DFT results

| Formula | Symmetry | Functional | Result |
|---|---|---|---|
| AgIBr₄ | No. 15 | r2SCAN+rVV10 shifted to the HSE06 gap | refractive index at long wavelengths 2.46; electronic permittivity 6.06; refractive index at 589 nm 2.84; birefringence at long wavelengths 0.907; birefringence at 589 nm 1.323; onset of direct absorption at 1 per μm 2.47 eV |
| Na2AlCrO4 | P2/m | r2SCAN+U shifted to the HSE06 gap | refractive index at long wavelengths 1.79; electronic permittivity 3.21; refractive index at 589 nm 1.82; birefringence at long wavelengths 0.098; birefringence at 589 nm 0.106; Abbe number 45 |
| Mg2ZnO3 | P-3m1 | r2SCAN shifted to the HSE06 gap | refractive index at long wavelengths 1.79; electronic permittivity 3.22; refractive index at 589 nm 1.82; birefringence at long wavelengths 0.004; birefringence at 589 nm 0.004; Abbe number 53 |
| SbO₂(OH) | No. 43 | r2SCAN shifted to the HSE06 gap | refractive index at long wavelengths 1.67; electronic permittivity 2.80; refractive index at 589 nm 1.70; birefringence at long wavelengths 0.019; birefringence at 589 nm 0.021; Abbe number 33 |
| SrSi(PO₄)₂ | No. 12 | r2SCAN shifted to the HSE06 gap | refractive index at long wavelengths 1.63; electronic permittivity 2.65; refractive index at 589 nm 1.64; birefringence at long wavelengths 0.028; birefringence at 589 nm 0.029; Abbe number 90 |
| magnesium vanadium oxide Mg₆VO₈ | No. 225 | r2SCAN+U shifted to the HSE06 gap | refractive index at long wavelengths 1.80; electronic permittivity 3.26; refractive index at 589 nm 1.84; Abbe number 27; onset of direct absorption at 1 per μm 3.04 eV; calculated onset above band gap 0.28 eV |
| Rb₂Rh(IO₃)₆ | No. 148 | r2SCAN shifted to the HSE06 gap | refractive index at long wavelengths 2.08; electronic permittivity 4.33; refractive index at 589 nm 2.18; birefringence at long wavelengths 0.018; birefringence at 589 nm 0.007; onset of direct absorption at 1 per μm 1.75 eV |
| AuAsO₄ | No. 82 | r2SCAN shifted to the HSE06 gap | refractive index at long wavelengths 2.09; electronic permittivity 4.36; refractive index at 589 nm 2.17; birefringence at long wavelengths 0.360; birefringence at 589 nm 0.414; Abbe number 17 |
| silver lead phosphide Ag₄PbP₁₀ | No. 160 | r2SCAN shifted to the HSE06 gap | refractive index at long wavelengths 3.33; electronic permittivity 11.1; refractive index at 589 nm 4.31; birefringence at long wavelengths 0.033; birefringence at 589 nm 0.325; onset of direct absorption at 1 per μm 1.79 eV |
| barium zinc antimonide Ba₂ZnSb₂ | No. 72 | r2SCAN+rVV10 shifted to the HSE06 gap | refractive index at long wavelengths 3.22; electronic permittivity 10.4; refractive index at 589 nm 3.83; birefringence at long wavelengths 0.242; birefringence at 589 nm 0.354; onset of direct absorption at 1 per μm 1.10 eV |
| CaYO₂Cl | No. 12 | r2SCAN shifted to the HSE06 gap | refractive index at long wavelengths 1.78; electronic permittivity 3.18; refractive index at 589 nm 1.81; birefringence at long wavelengths 0.022; birefringence at 589 nm 0.024; Abbe number 44 |
| Ba2W3O10 | C2/m | r2SCAN+U shifted to the HSE06 gap | refractive index at long wavelengths 2.42; electronic permittivity 5.84; refractive index at 589 nm 2.41; birefringence at long wavelengths 0.219; birefringence at 589 nm 0.253; onset of direct absorption at 1 per μm 1.10 eV |
| BiPCl | No. 12 | r2SCAN shifted to the HSE06 gap with spin–orbit coupling | refractive index at long wavelengths 3.28; electronic permittivity 10.8; refractive index at 589 nm 4.05; birefringence at long wavelengths 0.592; birefringence at 589 nm 1.093; onset of direct absorption at 1 per μm 1.15 eV |
| C₈H₇NO₃ | No. 7 | r2SCAN+rVV10 shifted to the HSE06 gap | refractive index at long wavelengths 1.83; electronic permittivity 3.35; refractive index at 589 nm 1.90; birefringence at long wavelengths 0.442; birefringence at 589 nm 0.536; Abbe number 15 |
| strontium calcium tin sulfide SrCaSn₂S₄ | No. 10 | r2SCAN+rVV10 shifted to the HSE06 gap | refractive index at long wavelengths 2.77; electronic permittivity 7.69; refractive index at 589 nm 3.08; birefringence at long wavelengths 0.014; birefringence at 589 nm 0.039; onset of direct absorption at 1 per μm 2.28 eV |
| Ag4SiS4 | C2 | r2SCAN shifted to the HSE06 gap | refractive index at long wavelengths 2.64; electronic permittivity 6.96; refractive index at 589 nm 2.98; birefringence at long wavelengths 0.217; birefringence at 589 nm 0.366; onset of direct absorption at 1 per μm 2.14 eV |
| thallium strontium magnesium chloride Tl₂SrMgCl₆ | No. 148 | r2SCAN shifted to the HSE06 gap with spin–orbit coupling | refractive index at long wavelengths 1.85; electronic permittivity 3.43; refractive index at 589 nm 1.90; birefringence at long wavelengths 0.021; birefringence at 589 nm 0.022; Abbe number 27 |
| C6H4IN3 | P21/c | r2SCAN+rVV10 shifted to the HSE06 gap | refractive index at long wavelengths 1.97; electronic permittivity 3.90; refractive index at 589 nm 2.06; birefringence at long wavelengths 0.543; birefringence at 589 nm 0.628; Abbe number 15 |
| scandium tantalate | No. 15 | r2SCAN shifted to the HSE06 gap | refractive index at long wavelengths 2.13; electronic permittivity 4.56; refractive index at 589 nm 2.18; birefringence at long wavelengths 0.123; birefringence at 589 nm 0.132; Abbe number 38 |
| silver hafnium fluoride Ag₃HfF₉ | No. 9 | r2SCAN shifted to the HSE06 gap | refractive index at long wavelengths 2.27; electronic permittivity 5.16; refractive index at 589 nm 1.05; birefringence at long wavelengths 0.320; birefringence at 589 nm 0.649; onset of direct absorption at 1 per μm 1.24 eV |
| LiBaNiF6 | Cc | r2SCAN+U shifted to the HSE06 gap | refractive index at long wavelengths 1.54; electronic permittivity 2.37; refractive index at 589 nm 1.56; birefringence at long wavelengths 0.048; birefringence at 589 nm 0.054; Abbe number 26 |
| ferroelectric perovskite cadmium titanate | No. 33 | r2SCAN shifted to the HSE06 gap | refractive index at long wavelengths 2.33; electronic permittivity 5.42; refractive index at 589 nm 2.42; birefringence at long wavelengths 0.031; birefringence at 589 nm 0.038; Abbe number 19 |
| lithium polonide | No. 225 | r2SCAN+rVV10 shifted to the HSE06 gap | refractive index at long wavelengths 2.35; electronic permittivity 5.54; refractive index at 589 nm 2.53; onset of direct absorption at 1 per μm 2.72 eV; calculated onset above band gap 0.03 eV; onset of direct absorption at 10 per μm 3.64 eV |
| Zr4O5N2 | P1 | r2SCAN shifted to the HSE06 gap | refractive index at long wavelengths 2.35; electronic permittivity 5.51; refractive index at 589 nm 2.42; birefringence at long wavelengths 0.030; birefringence at 589 nm 0.035; Abbe number 25 |
| Co₃Pa(BO₃)₄ | No. 5 | r2SCAN+U shifted to the HSE06 gap | refractive index at long wavelengths 2.09; electronic permittivity 4.38; refractive index at 589 nm 2.36; birefringence at long wavelengths 0.244; birefringence at 589 nm 0.567; onset of direct absorption at 1 per μm 2.02 eV |
| KLuGeS4 | P21 | r2SCAN+rVV10 shifted to the HSE06 gap | refractive index at long wavelengths 2.22; electronic permittivity 4.93; refractive index at 589 nm 2.31; birefringence at long wavelengths 0.118; birefringence at 589 nm 0.141; Abbe number 19 |
| Bi2NiO6 | Pnnm | r2SCAN+U shifted to the HSE06 gap | refractive index at long wavelengths 2.86; electronic permittivity 8.16; refractive index at 589 nm 2.74; birefringence at long wavelengths 0.219; birefringence at 589 nm 0.254; onset of direct absorption at 1 per μm 0.87 eV |
| Na2Y2UTe6 | C2/m | r2SCAN+rVV10 shifted to the HSE06 gap | refractive index at long wavelengths 2.59; electronic permittivity 6.71; refractive index at 589 nm 2.93; birefringence at long wavelengths 0.252; birefringence at 589 nm 0.482; onset of direct absorption at 1 per μm 1.79 eV |
| C11H8N3NiS4 | P-1 | r2SCAN+rVV10 shifted to the HSE06 gap | refractive index at long wavelengths 2.13; electronic permittivity 4.53; birefringence at long wavelengths 0.712; birefringence at 589 nm 1.061; onset of direct absorption at 1 per μm 1.68 eV; calculated onset above band gap 0.61 eV |
| Eu(BF₄)₂ | No. 12 | r2SCAN shifted to the HSE06 gap | refractive index at long wavelengths 1.43; electronic permittivity 2.04; refractive index at 589 nm 1.44; birefringence at long wavelengths 0.006; birefringence at 589 nm 0.005; Abbe number 78 |
| NiFe₃Cr₂(PO₄)₆ | No. 1 | r2SCAN+U shifted to the HSE06 gap | refractive index at long wavelengths 2.05; electronic permittivity 4.19; refractive index at 589 nm 1.36; birefringence at long wavelengths 0.249; birefringence at 589 nm 0.706; onset of direct absorption at 1 per μm 1.53 eV |
| C5H9CdClN2S3 | P-1 | r2SCAN+rVV10 shifted to the HSE06 gap | refractive index at long wavelengths 1.80; electronic permittivity 3.25; refractive index at 589 nm 1.84; birefringence at long wavelengths 0.280; birefringence at 589 nm 0.315; Abbe number 28 |